{"formula": "a Si vacancy near the interface of SiO2 on relaxed Si0.25Ge0.75(001)", "case": "2.4 Å into the Si0.25Ge0.75 from interface 1, at a site bonded to 2 Ge + 2 Si", "xc": "HISS", "remark": "one site in one model; one charge is only metastable; the defect moves or rebonds away from this site; includes a wider rearrangement of the stack; its rebonding leaves an atom further out short of a bond; not converged with the cell's size; the same calculation in HSE06 missed its lab check", "(-2/-3) charge transition level above the VBM of Si0.25Ge0.75 [eV]": 1.22}